| Crystal | Symmetry | Theory | Result |
|---|---|---|---|
| TlNi3O6 | C2/m | r2SCAN+U | mean Bader basin volume (Tl) 18.5 Å³; mean Bader basin volume (Ni) 7.5 Å³; mean Bader basin volume (O) 12.7 Å³ |
| Mg2Rh5B2As | P4/mbm | DFT (r2SCAN) | mean Bader basin volume (Mg) 5.3 Å³; mean Bader basin volume (Rh) 17.6 Å³; mean Bader basin volume (B) 7.5 Å³; mean Bader basin volume (As) 14.6 Å³ |
| KFe2PdI8 | P-1 | r2SCAN+U+rVV10 | mean Bader basin volume (K) 23.9 Å³; mean Bader basin volume (Fe) 15.9 Å³; mean Bader basin volume (Pd) 17.6 Å³; mean Bader basin volume (I) 45.5 Å³ |
| HfTi4Ta | C2/m | DFT (r2SCAN) | mean Bader basin volume (Hf) 23.1 Å³; mean Bader basin volume (Ti) 15.2 Å³; mean Bader basin volume (Ta) 27.0 Å³ |
| CuCdGe2O6 | C2/c | r2SCAN+U | mean Bader basin volume (Cu) 11.3 Å³; mean Bader basin volume (Cd) 14.1 Å³; mean Bader basin volume (Ge) 7.9 Å³; mean Bader basin volume (O) 14.5 Å³ |
| Na3CuTi3S8 | R-3m | DFT (r2SCAN) | mean Bader basin volume (Na) 9.1 Å³; mean Bader basin volume (Cu) 10.9 Å³; mean Bader basin volume (Ti) 9.0 Å³; mean Bader basin volume (S) 27.7 Å³ |
| C19H16ClRh | C2 | r2SCAN+rVV10 | mean Bader basin volume (Rh) 18.3 Å³; mean Bader basin volume (C) 10.4 Å³; mean Bader basin volume (H) 6.8 Å³; mean Bader basin volume (Cl) 29.0 Å³ |
| Ba2Rh4Sb3As | P-4m2 | DFT (r2SCAN) | mean Bader basin volume (Ba) 24.4 Å³; mean Bader basin volume (Rh) 21.2 Å³; mean Bader basin volume (Sb) 23.6 Å³; mean Bader basin volume (As) 20.4 Å³ |
| Y3Cu3Zn | C2/m | DFT (r2SCAN) | mean Bader basin volume (Y) 17.7 Å³; mean Bader basin volume (Cu) 23.7 Å³; mean Bader basin volume (Zn) 19.2 Å³ |
| MnTi4Te8 | C2/m | r2SCAN+rVV10 | mean Bader basin volume (Mn) 12.9 Å³; mean Bader basin volume (Ti) 11.2 Å³; mean Bader basin volume (Te) 35.1 Å³ |
| Ba8CoTi3Si8O32 | P4 | r2SCAN+U | mean Bader basin volume (Ba) 24.5 Å³; mean Bader basin volume (Co) 8.3 Å³; mean Bader basin volume (Ti) 7.8 Å³; mean Bader basin volume (Si) 2.8 Å³; mean Bader basin volume (O) 16.0 Å³ |
| Y2Sc2BiP | I4mm | DFT (r2SCAN) | mean Bader basin volume (Y) 20.2 Å³; mean Bader basin volume (Sc) 15.1 Å³; mean Bader basin volume (Bi) 41.8 Å³; mean Bader basin volume (P) 31.8 Å³ |
| CaCu3Ga2 | Cmcm | DFT (r2SCAN) | mean Bader basin volume (Ca) 14.7 Å³; mean Bader basin volume (Cu) 17.1 Å³; mean Bader basin volume (Ga) 17.0 Å³ |
| ScGaGe | Cmmm | DFT (r2SCAN) | mean Bader basin volume (Sc) 11.4 Å³; mean Bader basin volume (Ga) 18.9 Å³; mean Bader basin volume (Ge) 23.2 Å³ |
| YHfRh2 | P4/mmm | DFT (r2SCAN) | mean Bader basin volume (Y) 14.9 Å³; mean Bader basin volume (Hf) 13.1 Å³; mean Bader basin volume (Rh) 23.3 Å³ |
| Ni2PtS4 | Imma | DFT (r2SCAN) | mean Bader basin volume (Ni) 11.3 Å³; mean Bader basin volume (Pt) 15.4 Å³; mean Bader basin volume (S) 18.8 Å³ |
| PbBrCl5 | C2/c | r2SCAN+rVV10 | mean Bader basin volume (Pb) 20.3 Å³; mean Bader basin volume (Br) 33.8 Å³; mean Bader basin volume (Cl) 33.3 Å³ |
| Ti12CuAl3 | P4/mmm | DFT (r2SCAN) | mean Bader basin volume (Ti) 14.4 Å³; mean Bader basin volume (Cu) 21.5 Å³; mean Bader basin volume (Al) 22.3 Å³ |
| Rh2PtGe4 | C2/m | DFT (r2SCAN) | mean Bader basin volume (Rh) 16.8 Å³; mean Bader basin volume (Pt) 20.1 Å³; mean Bader basin volume (Ge) 15.3 Å³ |
| Sr2Cu2CoO2Se2 | I4/mmm | DFT (r2SCAN) | mean Bader basin volume (Sr) 16.6 Å³; mean Bader basin volume (Cu) 13.7 Å³; mean Bader basin volume (Co) 10.6 Å³; mean Bader basin volume (O) 12.9 Å³; mean Bader basin volume (Se) 26.2 Å³ |
| C8H20Cl4CuN2O4 | P2_1/c | r2SCAN+rVV10 | mean Bader basin volume (N) 12.6 Å³; mean Bader basin volume (H) 5.0 Å³; mean Bader basin volume (Cu) 11.1 Å³; mean Bader basin volume (C) 7.7 Å³; mean Bader basin volume (O) 18.2 Å³; mean Bader basin volume (Cl) 29.1 Å³ |
| Mg2Nb2Ir3 | R-3m | DFT (r2SCAN) | mean Bader basin volume (Mg) 6.4 Å³; mean Bader basin volume (Nb) 13.8 Å³; mean Bader basin volume (Ir) 27.6 Å³ |
| AuGaAl | P4_2/mmc | DFT (r2SCAN) | mean Bader basin volume (Au) 31.0 Å³; mean Bader basin volume (Ga) 15.6 Å³; mean Bader basin volume (Al) 8.3 Å³ |
| Ba2MnPoO6 | Fm-3m | r2SCAN+U | mean Bader basin volume (Ba) 21.8 Å³; mean Bader basin volume (Mn) 7.0 Å³; mean Bader basin volume (Po) 13.9 Å³; mean Bader basin volume (O) 12.9 Å³ |
| ordered MgSe0.5S0.5 | R-3m | DFT (r2SCAN) | mean Bader basin volume (Mg) 5.9 Å³; mean Bader basin volume (Se) 33.4 Å³; mean Bader basin volume (S) 31.0 Å³ |
| Ca2Ni4Ge3Sb | P-4m2 | DFT (r2SCAN) | mean Bader basin volume (Ca) 13.3 Å³; mean Bader basin volume (Ni) 15.6 Å³; mean Bader basin volume (Ge) 19.5 Å³; mean Bader basin volume (Sb) 22.6 Å³ |
| Sr3Au4Si4 | Immm | DFT (r2SCAN) | mean Bader basin volume (Sr) 18.6 Å³; mean Bader basin volume (Au) 27.1 Å³; mean Bader basin volume (Si) 20.1 Å³ |
| Co2GeP | P2_1/c | DFT (r2SCAN) | mean Bader basin volume (Co) 10.4 Å³; mean Bader basin volume (Ge) 13.8 Å³; mean Bader basin volume (P) 13.1 Å³ |
| C14H10CuI2O5 | P-1 | r2SCAN+rVV10 | mean Bader basin volume (Cu) 9.2 Å³; mean Bader basin volume (H) 5.5 Å³; mean Bader basin volume (C) 10.4 Å³; mean Bader basin volume (O) 15.1 Å³; mean Bader basin volume (I) 45.1 Å³ |
| C14H28N2O6 | P-1 | r2SCAN+rVV10 | mean Bader basin volume (C) 7.5 Å³; mean Bader basin volume (H) 5.7 Å³; mean Bader basin volume (O) 16.1 Å³; mean Bader basin volume (N) 10.8 Å³ |
| Sc5TiAs6 | C2/m | DFT (r2SCAN) | mean Bader basin volume (Sc) 11.0 Å³; mean Bader basin volume (Ti) 10.8 Å³; mean Bader basin volume (As) 28.8 Å³ |
| TlBiCdTe3 | P2_1/m | r2SCAN+rVV10 | mean Bader basin volume (Tl) 31.9 Å³; mean Bader basin volume (Bi) 26.7 Å³; mean Bader basin volume (Cd) 21.5 Å³; mean Bader basin volume (Te) 41.7 Å³ |